B2SeS (P63mc) was studied in r2SCAN, where its magnetic moment equals 0.00 μB/atom.

Ba1 K1 Sb1 (P-62m, hexagonal) was studied in HSE06, where its formation energy equals -0.86 eV/atom.

F6 Ge1 Li2 (Fm-3m, cubic) was studied in HSE06, where its magnetic moment equals 0.00 μB/atom.

Within r2SCAN+rVV10, Br2 N1 Nb1 (P4bm, tetragonal) is found to have a volume of 25.5 Å³/atom.

Within r2SCAN, B1 F3 N3 Y3 (P6_3/m, hexagonal) is found to have a volume of 12.4 Å³/atom.

Nb2CAs MAX phase (P63/mmc) was studied in r2SCAN+rVV10, where its volume equals 14.3 Å³/atom.

Within PBE, Mg2Zr3Bi3 (P63/mcm) is found to have a formation energy of -0.12 eV/atom.

Measurements on AgNO3 (Pbca) find a density of 4.35 g/cm³ (298 K). Within r2SCAN+rVV10, AgNO3 (R3m) is found to have a density of 4.79 g/cm³, an energy above competing phases of 19 meV/atom and a cohesive energy of 3.62 eV/atom.

Experiment gives Fe1 Mn2 O6 Sb1 (R-3) a density of 5.63 g/cm³ (ilmenite type). Within r2SCAN+U, Fe1 Mn2 O6 Sb1 (R-3, rhombohedral) is found to have a density of 5.71 g/cm³ and an energy above competing phases of 61 meV/atom.

Ga2 H8 K1 Na1 (R-3m, rhombohedral) was studied in r2SCAN+rVV10, where its density equals 2.27 g/cm³, its energy above competing phases equals -6 meV/atom and its cohesive energy equals 2.45 eV/atom.

K2NaBP2 (Ibam) was studied in HSE06, where its calculated band gap equals 1.47 eV.

Within an independent-particle absorption spectrum (r2SCAN, shifted to HSE06's gap), vacancy-ordered double perovskite Cs2SnBr6 is found to have a photon energy at which absorption reaches 1 per μm of 2.92 eV, an electronic permittivity by independent particles of 3.40, a spread of the onset of absorption between polarisations of 0.00 eV and a calculated height of the onset of absorption above the band gap of 0.42 eV.